According to r2SCAN, rhombohedral KZn2(BO3)Cl2 (R32) has a combined compliance S11 + S12 (0 K) of 9.27 1/TPa, a S13 at 0 K of -6.17 1/TPa and a S33 at 0 K of 44.2 1/TPa.

According to r2SCAN, triclinic Ga(SO4)F (P-1) has an isochoric specific heat capacity (298 K) of 0.621 J g⁻¹ K⁻¹.

At the r²SCAN+rVV10 level, monoclinic bismuth diselenide (C2/m) (at 600 K) shows a frequency ω at which the normalized cumulative κ_L reaches 50% of 26 cm^-1 and a frequency ω at which the normalized cumulative κ_L reaches 90% of 75 cm^-1.

According to r²SCAN+rVV10, cubic La2ZnSe4 (Fd-3m) has an rms vibrational amplitude of lanthanum along a single axis at T = 298 K of 0.118 Å, an rms vibrational amplitude of zinc along a single axis at T = 298 K of 0.119 Å and an rms vibrational amplitude of selenium along a single axis at T = 298 K of 0.119 Å.

At the r2SCAN level, triclinic RuP3 (P-1) shows a Fröhlich polaron constant α of conduction electrons of 0.242, an electron-polaron binding energy E_b of 11 meV, an electron polaron mass of 0.72 m_e, a Fröhlich polaron coupling constant for holes of 0.348, a hole-polaron binding energy E_b of 15 meV and a polaron mass for holes of 1.3 m_e.

According to r²SCAN + SOC, tetragonal CuCd2GaTe4 (I-42m) (remark: The undoped crystal's own electrons and holes change the coefficient by 10 μV/K or more up to 10¹⁹ per cm³ at 900 K, and the second set's often at heavier doping and lower temperature too. Those values hang on the gap, and on giving electrons and holes the same relaxation time. r2SCAN usually makes a gap too narrow. HSE06 gives these bands a gap of 1.09 eV) has a σ/τ (undoped, 600 K) of 0.0077 ×10¹⁸ per Ω m s and a σ/τ (undoped, 900 K) of 0.10 ×10¹⁸ per Ω m s.

According to r²SCAN+rVV10 and r²SCAN, orthorhombic Na2ZnBr4 (Pnma) has a Fröhlich polaron constant α of conduction electrons of 2.14, an electron-polaron binding energy E_b of 55 meV, an electron polaron mass of 0.56 m_e, a Fröhlich polaron coupling constant for holes of 4.76, a hole-polaron binding energy E_b of 127 meV and an average ħω_LO of 25 meV.

According to r²SCAN + SOC, holes in Mg2SnSiP4 (I-4) has a max. power factor/τ (Seebeck magnitude ≥ 100 μV/K, T = 300 K) of 27 ×10¹⁰ W/(m K² s).

According to r2SCAN, K3B6O10Cl (R3m) has an isochoric specific heat capacity (298 K) of 0.765 J g⁻¹ K⁻¹.

According to r²SCAN+U, monoclinic Zn2WO4 (C2/c) has a r.m.s. amplitude of vibration of oxygen parallel to the a axis at 298 K of 0.093 Å, a square root of the b-axis mean-square displacement of O at 298 K of 0.089 Å and a root mean square atomic displacement (O, ∥ c, 298 K) of 0.088 Å.

At the r²SCAN + SOC level, holes in LaPdSbO6 (P-31c) (remark: The holes are so heavy that they may hop rather than move in bands, which the calculation assumes) shows a 300 K Seebeck coefficient when doped to 1e+18 carriers per cubic centimeter of 785 μV K⁻¹, a 300 K Seebeck coefficient when doped to 1e+19 carriers per cubic centimeter of 586 μV K⁻¹, a 300 K Seebeck coefficient when doped to 1e+20 carriers per cubic centimeter of 388 μV K⁻¹ and a 300 K Seebeck coefficient when doped to 1e+21 carriers per cubic centimeter of 192 μV K⁻¹.

At the r2SCAN level, rhombohedral Gd6MoO12 (R-3) (at 300 K) shows a lattice thermal conductivity of 3.3 W/m·K, an isotopically pure lattice thermal conductivity of 3.3 W/m·K, a lattice thermal conductivity at a grain size of 100 nm of 2.3 W/m·K, a lattice component of thermal diffusivity of 1.4 mm²/s, a C_V per unit volume of 2.39 MJ/(m³ K) and an anharmonic phonon linewidth as a percentage of phonon frequency (weighted by heat capacity) of 3.1.